Compound; Space group; System; Functional; Remark; Result; measured
Au3K2CsSb2; R-3m, rhombohedral; -; WC; -; bulk modulus 22 GPa; -
Al6NiRuTi4; Imm2, orthorhombic; -; MACE-MPA-0 (machine-learned potential); -; formation energy -0.5 eV/atom; -
GeSe2; I-42d; -; GW (G₀W₀@HSE06); -; calculated band gap 3.3 eV; GeSe2 (amorphous): optical gap = 2.24 eV (298 K, approximate)
hcp Ru; P63/mmc; -; CHGNet 0.3.0 (machine-learned potential); -; lowest optical phonon at the zone centre (negative if imaginary) 82.38 cm⁻¹; -
TeAsBr; C2/m, monoclinic; -; B1WC; -; calculated smallest direct gap 1.518 eV; -
CuPt; Cmmm, orthorhombic; -; LDA; -; density of states within about 0.2 eV of the Fermi level 0.678 states/eV per atom; -
MnLaSiN; P4/nmm, tetragonal; ferromagnetic (001) planes stacked antiferromagnetically; PBEsol; -; "density 6.434 g/cm³; mean distance to the nearest neighbour 2.092 Å"; -
RbCs2AsF6; Fm-3m, cubic; (110) in-plane biaxial strain of +2.4%; MACE-MPA-0 (machine-learned potential); -; "energy relative to the unstrained cell 3.290 meV/atom; mean in-plane stress, positive in tension 0.910 GPa"; -
RuY; P6_3/mmc, hexagonal; -; r2SCAN; -; "longitudinal speed of sound in a polycrystal 4.809 km/s; transverse speed of sound in a polycrystal 2.421 km/s; elastic Debye temperature 284.3 K"; -
Ta3Co; Cmcm; on the lattice of Ta3Rh; GAM; -; magnetic moment 0.3 μB/atom; -
Pt9Zr2Mg; P4/mmm, tetragonal; -; EAM (force field); -; lowest optical phonon at the zone centre (negative if imaginary) 40.53 cm⁻¹; -
ordered Hf0.5Ti0.5NiSi; R3m, rhombohedral; -; PBEsol; doubtful; "mean electronic relative permittivity 20.64; long-wavelength refractive index (mean over directions) 4.543"; -
SnPb4S4Te; I4mm, tetragonal; +0.5% [100] uniaxial strain; PET-OMAD-S (machine-learned potential); -; "energy relative to the unstrained cell 0.087 meV/atom; uniaxial stress, positive in tension 0.201 GPa"; -
InKSe; Cmcm, orthorhombic; -; PBEsol; -; volume 31 Å³/atom; -
Al2Ca6O; Fm-3m, cubic; -; SevenNet-l3i5 (machine-learned potential); -; formation energy -0.7 eV/atom; -
PdCaCl6; R-3m, rhombohedral; -; r2SCAN+D3(BJ); -; hole mass (harmonic mean over directions) 2.580 m_e; -
Fe3Ni5; R-3m; -; r2SCAN; -; "density of states within about 0.2 eV of the Fermi level 0.827 states/eV per atom; spin polarisation near the Fermi level -66.54 %; largest spin moment on one atom 2.923 μB"; -
ordered In0.25Sc0.25Al0.5N; P3m1, trigonal; in the InGaAl2N4 lattice; evGW0@r2SCAN; -; calculated band gap 3.0 eV; -
SnCdNa2SSe3; Cm, monoclinic; -; r2SCAN; -; bulk modulus 32 GPa; -
Ir3Co2; Cmmm; -; BEEF-vdW; -; calculated band gap 0.0 eV; -
SnPb2S3; Pmmn, orthorhombic; -; PET-OMAD-S (machine-learned potential); -; volume 25 Å³/atom; -
Ga4Se3S2; C2/m; -; LAK; -; density of states within about 0.2 eV of the Fermi level 0.184 states/eV per atom; -
Sc6GeTe4S; C2/m; -; PBEsol; -; formation energy -1.3 eV/atom; -
Pt6FeCr; P4/mmm, tetragonal; (110) in-plane biaxial strain of -1.6%; r2SCAN; -; "lattice constant a 5.515 Å; lattice constant c 3.842 Å; density 18.18 g/cm³; mean distance to the nearest neighbour 2.712 Å; shortest distance from Pt to its first shell of neighbours 2.711 Å; longest distance from Pt to its first shell of neighbours 2.777 Å"; -